Calculated properties

| compound | space group | system | method | result |
|---|---|---|---|---|
| Cs3Li2ScCl2F6 | P-3m1 | - | G0W0 with spin-orbit coupling | calculated band gap E_g 8.74 eV |
| α-zirconium molybdate | - | wavelength: 213, thickness: 1000, diameter: 30, bias: 2, gap: HSE06, bands: semilocal | HSE06, with r²SCAN's spin-orbit correction | calculated absorber energy bandgap (E_g) in the photodiode 4.46 eV |
| LiAlSb4O8 | P-4b2 | gap: HSE06, wavelength: 193, period: 100, width: 30, height: 150 | Meep, on r²SCAN with the gap of HSE06 | wire grid polarizer contrast ratio at 193 nm 33.5 dB; wire-grid polarizer transmittance at 193 nm 29 % |
| LiSrAgSiS4 | I-4 | - | HSE06+D3 | calculated band gap E_g 2.88 eV |
| KTaW2Si6N12 | P-62m | temperature: 300, mass of: K, mass: 85.5 | Boltzmann equation in r²SCAN, with K's mass set to 85.5 | orientation-averaged phonon thermal conductivity at room temperature from the Boltzmann transport equation using r²SCAN and a modified mass for one element 80.47 W m-1 K-1; lattice thermal conductivity along the most conductive direction at room temperature (BTE, r2SCAN, atomic mass of one element changed) 119.85 W m-1 K-1; lowest directional κ_L at room temperature (r2SCAN, phonon BTE, mass of one element altered) 1.70 W m-1 K-1; lattice thermal conductivity anisotropy κ_max/κ_min at room temperature with one element's mass changed (BTE, r2SCAN) 70.34; r2SCAN BTE isotope-pure κ_ph at room temperature, averaged over directions, with one element assigned a different mass 86.62 W m-1 K-1; r²SCAN BTE mode-averaged phonon linewidth normalized by frequency at room temperature with mass substitution on one element 0.25 % |
| LaAg8In3 | I4_1/amd | - | r2SCAN meta-GGA | formation energy from the elements -0.14 eV/atom |
| M'-yttrium tantalate | P2/c | - | Meep, on r²SCAN with the gap of HSE06 | efficiency of one zone of a flat lens at a wavelength of 365 nm 64 % |
| NaMg3NbAs4 | P-43m | - | r2SCAN meta-GGA | density ρ 3.23 g/cc; energy relative to the most stable decomposition products 109 meV atom⁻¹; cohesive energy per atom 3.32 eV/atom |